Computed values

Q: What does rev-vdW-DF2 give for Ni–ring bond cleavage in Ni(cyclo[CCHCHCHCH])(NO)* yielding Ni(NO)* and cyclo[CCHCHCHCH]* on an Al/Ni-terminated NiAl(110) slab (remark: this method missed its lab check; the barrier may be too low, as DFT didn't follow the whole path; DFT didn't follow the whole path)?
A: The activation energy from the adsorbed reactant is 1.56 eV.

Task: estimate the RPBE//rev-vdW-DF2 result for the reaction SiHCl2* → SiHCl* + Cl* on Si-terminated C49-TiSi2(021) (axes a < c < b).
Answer: activation energy from the adsorbed reactant 0.77 eV

Q: What does RPBE//rev-vdW-DF2 give for the surface reaction RuOF₂_ads → RuOF_ads + F_ads on single-crystal Ru(0001)?
A: The activation energy from the adsorbed reactant is 0.13 eV and the apparent activation energy relative to the gas-phase reactant is -2.78 eV.

Q: What does optB88-vdW//rev-vdW-DF2 give for Mo(NH₂)Cl₃(ad) → Mo(NH)Cl₃(ad) + H(ad) on β-Mo₂N(001) (Mo/N-terminated) (remark: the same calculation in rev-vdW-DF2 missed its lab check)?
A: The activation energy from the adsorbed reactant is 1.30 eV.

Q: What does r²SCAN+rVV10//rev-vdW-DF2 give for CF₃CO* dissociation to CF₃* + CO* on CO-precovered Rh(111) (4.0 CO nm⁻²) (1.01 nm² of surface per periodic cell) (remark: the same calculation in rev-vdW-DF2 missed its lab check on clean surfaces' barriers; the slab's lower magnetic state isn't used)?
A: The activation energy from the adsorbed reactant is 1.42 eV, the reverse activation barrier from the separately adsorbed products is 2.18 eV and the transition-state destabilisation relative to the clean surface, both energies referenced to the gas (positive = less stable) is 0.10 eV.

Q: What does rev-vdW-DF2 give for the transfer of SiI₃ from adsorbed cyclo[C(CH₂CH₃)(SiI₃)CHCHCHCH] to the Ni-terminated δ-Ni₂Si(100) surface (axes b < a < c) to leave adsorbed ethylcyclopentadienyl (remark: this method missed its lab check; the path may rise further; only an estimate, as no saddle converged; further bonds break past the saddle)?
A: The activation energy from the adsorbed reactant is 0.25 eV and the apparent activation energy relative to the gas-phase reactant is -1.82 eV.

Task: estimate the r²SCAN+rVV10//rev-vdW-DF2 result for the reaction SiH2I2* → SiH2I* + I* on Si-terminated NiSi2(111) (remark: the same calculation in rev-vdW-DF2 missed its lab check).
Answer: activation energy from the adsorbed reactant 0.31 eV and apparent activation energy relative to the gas-phase reactant -0.24 eV

Task: estimate the RPBE//rev-vdW-DF2 result for the elementary step CH₃CC* → CH₂CC* + H* at the Ni/Si-terminated (111) surface of NiSi.
Answer: activation energy from the adsorbed reactant 0.86 eV

Task: estimate the rev-vdW-DF2 result for Br–H bond scission of HBr* to Br* + H* over the Si termination of Mo₃Si(110) (remark: this method missed its lab check).
Answer: activation energy from the adsorbed reactant 0.02 eV and apparent activation energy relative to the gas-phase reactant -0.35 eV

Q: What does rev-vdW-DF2 give for the reaction Ti(CH3CH(CH3)O)3(NH)* → Ti(CH3CH(CH3)O)3N* + H* on N/Ti-terminated TiN(100) (remark: this method missed its lab check)?
A: The activation energy from the adsorbed reactant is 1.46 eV.

Q: What does rev-vdW-DF2 give for the reaction Al(acac)(CH3)* → Al(CH3)* + acac* on Al-terminated RuAl(100) (acac: acetylacetonate) (remark: this method missed its lab check)?
A: The activation energy from the adsorbed reactant is 2.23 eV.

Q: What does RPBE//rev-vdW-DF2 give for the reaction SiI2CH3* → SiICH3* + I* on Si-terminated TiSi(210) (axes b < c < a)?
A: The activation energy from the adsorbed reactant is 0.06 eV.

Task: estimate the r²SCAN+rVV10//rev-vdW-DF2 result for the reaction AlHCl2* → AlCl2* + H* on Al-terminated θ-CuAl2(001) (remark: the same calculation in rev-vdW-DF2 missed its lab check).
Answer: activation energy from the adsorbed reactant 0.50 eV and apparent activation energy relative to the gas-phase reactant -1.41 eV

Task: estimate the rev-vdW-DF2 result for the reaction chd* → cyclo[CH2CHCHCHCHCH]* + H* on Si-terminated hexagonal MoSi2(10-11) (chd: 1,3-cyclohexadiene) (remark: this method missed its lab check).
Answer: activation energy from the adsorbed reactant 1.14 eV and apparent activation energy relative to the gas-phase reactant -0.33 eV

Q: What does RPBE//rev-vdW-DF2 give for the reaction CH3NCHC* → CH2NCHC* + H* on Co/Si-terminated CoSi(100)?
A: The activation energy from the adsorbed reactant is 1.47 eV.

Task: estimate the RPBE//rev-vdW-DF2 result for cleavage of hydrogen from surface-bound CH₃N, with CH₂N and H both staying adsorbed, on TaSi₂(10-12) terminated by silicon (remark: the surface itself rearranges).
Answer: activation energy from the adsorbed reactant 1.17 eV

Q: What does RPBE//rev-vdW-DF2 give for the reaction Hacac* → acac* + H* on Cu(111) (Hacac: acetylacetone (enol), acac: acetylacetonate) (remark: the reactant is unbound in this method, so this means little)?
A: The activation energy from the adsorbed reactant is 1.43 eV.

Task: estimate the optB88-vdW//rev-vdW-DF2 result for SiCl* → Cl* + Si* on Mo(321) (remark: the same calculation in rev-vdW-DF2 missed its lab check; the saddle is mainly another motion than the bond's breaking).
Answer: activation energy from the adsorbed reactant 0.02 eV

Q: What does RPBE//rev-vdW-DF2 give for the reaction Ta((CH3)3CN)(CH3NCH2)(N(CH3)2)2* → Ta((CH3)3CN)(N(CH3)2)2* + CH3NCH2* on Al-terminated Al3Ta(110) (remark: the saddle has no imaginary mode on a rigid slab)?
A: The activation energy from the adsorbed reactant is 0.90 eV.

Task: estimate the rev-vdW-DF2 result for *CH₃CHC(CH)CHCHCH → *CHCHCHCCH + *CH₃CH on the Si-terminated (111) facet of CoSi₂ (remark: this method missed its lab check).
Answer: activation energy from the adsorbed reactant 0.97 eV

Q: What does r²SCAN+rVV10//rev-vdW-DF2 give for the reaction Al(CH3)2F* → Al(CH3)F* + CH3* on Al/Rh-terminated RhAl(110) (remark: the same calculation in rev-vdW-DF2 missed its lab check)?
A: The activation energy from the adsorbed reactant is 0.01 eV and the apparent activation energy relative to the gas-phase reactant is -2.00 eV.

Q: What does rev-vdW-DF2 give for the reaction Ir(MeCp)(chd)* → Ir(cyclo[CH2CHCHCHCHCH])(MeCp)* + H* on Ir(111) (chd: 1,3-cyclohexadiene) (remark: this method missed its lab check)?
A: The activation energy from the adsorbed reactant is 0.49 eV and the apparent activation energy relative to the gas-phase reactant is -0.69 eV.

Q: What does RPBE//rev-vdW-DF2 give for CH₂N(ads) → HCN(ads) + H(ads) on Al-terminated γ-TiAl(110)?
A: The activation energy from the adsorbed reactant is 0.76 eV.

Q: What does rev-vdW-DF2 give for cleavage of hydrogen from surface-bound Nb(CH₃)₃Cl₂, with Nb(CH₂)(CH₃)₂Cl₂ and H both staying adsorbed, on NbSi₂(10-12) terminated by silicon (remark: this method missed its lab check; the barrier may be too low, as DFT didn't follow the whole path)?
A: The activation energy from the adsorbed reactant is 0.49 eV and the apparent activation energy relative to the gas-phase reactant is -1.23 eV.

Q: What does optB88-vdW//rev-vdW-DF2 give for cleavage of hydrogen from surface-bound CHOH, with COH and H both staying adsorbed, on Mo₅Si₃(110) terminated by silicon (remark: the same calculation in rev-vdW-DF2 missed its lab check)?
A: The activation energy from the adsorbed reactant is 0.48 eV.

Task: estimate the r²SCAN+rVV10//rev-vdW-DF2 result for the elementary step CHNH₂* → CNH₂* + H* at the Al/Sc-terminated (111) surface of Al₃Sc (remark: the same calculation in rev-vdW-DF2 missed its lab check).
Answer: activation energy from the adsorbed reactant 1.43 eV

Q: What does rev-vdW-DF2 give for the reaction Ta(N(CH3)2)4(NH)* → Ta(N(CH3)2)4N* + H* on N-terminated ε-TaN(10-11) (remark: this method missed its lab check)?
A: The activation energy from the adsorbed reactant is 0.69 eV.

Q: What does optB88-vdW//rev-vdW-DF2 give for CH₃CH* dissociation to CH₃* and CH* on the Si termination of ZrSi₂(021) (c < a < b setting) (remark: the same calculation in rev-vdW-DF2 missed its lab check)?
A: The activation energy from the adsorbed reactant is 1.88 eV.

Q: What does optB88-vdW//rev-vdW-DF2 give for the reaction CCHCCHCO* → CHCCHC* + CO* on Co(0001) (remark: the same calculation in rev-vdW-DF2 missed its lab check)?
A: The activation energy from the adsorbed reactant is 0.60 eV.

Task: estimate the optB88-vdW//rev-vdW-DF2 result for cyclo[CH(SiCl₃)CHCHCHCH](ads) → cyclo[CH(SiCl₂)CHCHCHCH](ads) + Cl(ads) on the mixed Ru/Si-terminated (110) surface of CsCl-structured RuSi (remark: the same calculation in rev-vdW-DF2 missed its lab check; DFT didn't follow the whole path).
Answer: activation energy from the adsorbed reactant 1.49 eV and apparent activation energy relative to the gas-phase reactant 0.13 eV

Q: What does optB88-vdW//rev-vdW-DF2 give for the reaction NH3* → NH2* + H* on Si-terminated PtSi(011) (axes b < a < c) (remark: the same calculation in rev-vdW-DF2 missed its lab check)?
A: The activation energy from the adsorbed reactant is 0.87 eV and the apparent activation energy relative to the gas-phase reactant is -0.28 eV.